tetragonal TaAs(103) on top of bixbyite Gd2O3(110) by r2SCAN+rVV10 => shortest nearest-neighbour distance across the interface 1.93 angstrom, interfacial dipole shift 2.50 eV